## Pb3ZrHf2O9 [P4/mmm]
HSE06 hybrid DFT results
calculated bandgap energy: 3.50 eV

## YScTa2O8 [C2]
MACE-MPA-0 (machine-learned potential) results
isotropic shear modulus μ (Hill approximation): 56.27 GPa
E_Hill: 150.7 GPa
Poisson's ratio (Hill): 0.339
longitudinal wave speed cL in a polycrystal: 5.672 km s⁻¹
transverse elastic wave velocity in the polycrystal: 2.797 km s⁻¹
θD^el: 408.4 K

## W2MoSi6 [C222], [001] axis strained uniaxially by -1%
DFT (PBE) results
calculated bandgap energy: 0.00 eV

## MnCoPt6 [P4/mmm]
PET-OMat-S (machine-learned potential) results
V/N: 14.9 Å^3/atom

## antifluorite rubidium selenide [Fm-3m]
DFT (PBE) results
remark: without LO-TO splitting
maximum zone-center phonon frequency (no LO-TO splitting): 93 cm-1

## Na2TaNbO6 [P4/mmm], +3.38% shear strain between [001] and [100]
DFT (PBE) results
calculated direct gap Eg,dir: 2.085 eV

## strontium peroxide [Cmmm], P = 4 GPa
HSE06 hybrid DFT results
calculated direct gap Eg,dir: 4.836 eV

## K2Na2OCl2 [I4/mmm], same cell size and shape as K2Na2OBr2
HSE06@PBE results
calculated bandgap energy: 2.67 eV